Calculated properties

HSE06 ΔSCF on r2SCAN+rVV10 geometries gives a Cl atom (bonded to Hf; accepting an H bond from O) of intact adsorbed HfCp2Cl2 on hydroxylated m-HfO2(-111) with terminal and bridging OH coverages of 2.3 and 2.3 nm⁻² (surface concentration Γ = 0.76 nm⁻²) (remark: not checked against measurements) a core-level Cl 2p3/2 binding-energy shift (relative to Cl bonded to Hf in gaseous HfCp2Cl2) of -0.89 eV.
HSE06 ΔSCF on r2SCAN geometries gives a Zn–H defect pair (Zn_Ga–H_i) in 3C-GaP (charge 0, atom: P with 1 Zn at 2.29 Å and 3 Ga at 2.34 to 2.35 Å, 2.3 Å from the defect) (remark: such values missed their lab check, which had only other elements; one k-point can split like atoms by about 0.3 eV) a P 2p core-level shift (CLS) referenced to the ideal bulk crystal of -0.23 eV.
HSE06 on r2SCAN geometries gives an In atom (bonded to 5 O at 2.05 to 2.34 Å) in amorphous In-Ga-Zn-O (In:Ga:Zn = 3:1:1) (sample 5, generated by quenching, no defect introduced) (remark: such values missed their lab check, which had only other elements; a learned potential made the glass) a ¹¹⁵In NQCC (C_Q) of 269 MHz.
rev-vdW-DF2//r2SCAN+rVV10 predicts that the reaction SiH3Cl(g) → SiH3* + Cl* (dissociative adsorption) at the two atoms of one dimer (bare Ge and bare Ge) on otherwise Cl-covered Ge(001) with a (2×1) reconstruction (2.56 nm² supercell) (remark: r2SCAN+rVV10 missed its lab check on barriers) has an activation barrier from the adsorbed state of 0.72 eV, a TS energy vs. separated reactants of 0.05 eV and a reverse barrier of 1.25 eV.
RPBE//rev-vdW-DF2 predicts that Ti(N(CH3)2)3Cp adsorbed on Si-terminated C54-TiSi2(111) precovered with 17.6 Ti per nm² (1.82 nm² cell) (remark: the same calculation in rev-vdW-DF2 missed its lab check on clean surfaces) has a formation energy relative to gas-phase Ti(N(CH3)2)3Cp of -0.95 eV.
ωB97M-V/SMD//B3LYP-D4 gives the aqueous oxidation of the Si-Si bond of SiH(OH)-SiH2 in the ring SiH(OH)(SiH2)3 (a cluster model of amorphous silicon) by H2O2 (3 further explicit waters, etchant at 1 mol/L, multistep oxidation) (remark: this method missed its lab check) a reactant complex (RC) electronic energy relative to infinitely separated reactants of -33.7 kJ mol⁻¹, an electronic energy of TS1 (Si–O bond formation and H transfer) relative to the separated reactants of 8.7 kJ mol⁻¹, an electronic energy change on forming the intermediate adduct from the isolated reactants of 6.0 kJ mol⁻¹, an electronic energy of the second transition state relative to the separated reactants (Si-O forms, Si-Si breaks, O-O breaks and 4 H transfers) of 25.8 kJ/mol and a ΔEel(separated reactants → product complex) of -600.9 kJ mol⁻¹.
r2SCAN ΔSCF on r2SCAN+rVV10 geometries predicts that a C atom (bonded to 3 H and Al; one of 2 alike) of intact adsorbed AlHMe2 on bare, unpassivated (100) TiN (surface concentration Γ = 0.86 nm⁻²) (remark: not checked against measurements; the hole is probably overscreened in this small cell) has a core-level C 1s binding-energy shift (relative to C bonded to 3 H and Al in gaseous AlHMe2, after adding the adsorbate-free surface's work function) of -2.29 eV and a final-state (screening) part of the C 1s shift (relative to C bonded to 3 H and Al in gaseous AlHMe2, after adding the adsorbate-free surface's work function) of -2.11 eV.
r2SCAN ΔSCF gives Be on Si's site next to Sc on Si's site in 4H-SiC (P63mc) (4H polytype, charge -1, on the Si site with 4 C at 1.88 to 1.89 Å, atom: C with 1 Be at 1.77 Å, 2 Si at 1.87 to 1.88 Å and 1 Sc at 2.21 Å, 1.8 Å from the defect) (remark: such values missed their lab check; HSE06 may give another structure) an initial-state contribution to the C 1s core-level shift relative to the same site in the perfect crystal of 0.35 eV.